DFT results

rhombohedral Ta2RuNiSi2 [R3m, #160], (11-20) slab, 4.1-Å-thick slab by MACE-MPA-0 (machine-learned potential) → specific surface energy 1.97 J/m2
tetragonal TaPt [P4/nmm, #129], (110) slab, 14.2-Å-thick slab by SCAN+rVV10 (remark: doubtful) → density of electronic states g(E) within roughly 0.2 eV on either side of the Fermi level 0.597 states/eV per atom
TiVN [P3m1], (11-20) surface, 8.7 Å film by optB86b-vdW (remark: doubtful: it includes the strain energy of another functional's geometry) → specific surface energy 3.11 J/m2
tetragonal CaZn2Si2 [I4/mmm, #139], Al incorporated on the Si sublattice (Al_Si), 1 of 10 replaced by r2SCAN+SOC (remark: doubtful: it includes the strain energy of another functional's geometry) → substitution energy E_sub 0.00 eV